Simulation summary

Pb3Sn2SeSTe3 in C2
functional: HSE
remark: doubtful: it includes the strain energy of another functional's geometry
ΔE_mix vs. Imm2 Pb3Sn2Se2Te3 and Imm2 Pb3Sn2S2Te3: 0.490 meV/atom